crystal & symmetry & case & functional & remark & A_iso(⁶⁹Ga) [MHz] & Ga-69 dipolar hyperfine constant A_dip (A∥ = A_iso + 2A_dip) [MHz] \\
\hline
wurtzite gallium nitride & P6_3mc & Cd atom occupying a Ga lattice site complexed with a P atom occupying a N lattice site (Cd_Ga–P_N), charge 0, spin 1/2, about Cs symmetry, nucleus: Ga with 3 N at 1.92 to 1.93 Å and 1 P at 2.23 Å, 2.23 Å from the atom with the most spin & HSE06 & the isotropic part lacks core polarization & -49.9 & 1.97 \\
beta-gallium oxide & - & N atom occupying an O lattice site complexed with a S atom occupying an O lattice site (N_O–S_O), charge 0, spin 1/2, on the O site with 3 Ga at a mean 1.91 Å and the O site with 3 Ga at a mean 1.87 Å, about C1 symmetry, nucleus: Ga with 4 O at 1.83 to 1.86 Å, 3.29 Å from the atom with the most spin & PBEsol on HSE06 geometries & this charge is never the stable one; the isotropic part lacks core polarization & -11.4 & 0.47 \\
zinc-blende GaAs & F-43m & Ga on As's site next to O on As's site, charge 0, spin 1/2, about C1 symmetry, nucleus: Ga with 1 Ga at 2.37 Å and 3 As at 2.46 to 2.48 Å, 2.37 Å from the atom with the most spin & DD-PBE0 on HSE06 geometries & rough, as it's sensitive to the k-mesh; the isotropic part lacks core polarization & -51.8 & -0.75 \\
zinc-blende GaP & F-43m & Te on P's site next to a vacancy of Ga, charge +1, spin 3/2, about C3v symmetry, nucleus: Ga with 4 P at 2.35 to 2.37 Å, 2.36 Å from the atom with the most spin, mean of 3 alike & r2SCAN on HSE06 geometries & the ground state is unsure; the isotropic part lacks core polarization; in a test radical the isotropic part was over 25% off the all-electron value & -12.3 & 1.41 \\